With DFT-r2SCAN, we obtain for amorphous Al48Zr31La21 oxide (remark: a learned potential made the glass) a static dielectric constant of 17.1.

Calculations on melt-quenched amorphous In0.31Ga0.25Al0.24Sn0.2O1.6 with DFT-r2SCAN (remark: a learned potential made the glass) yield a static dielectric constant of 12.4.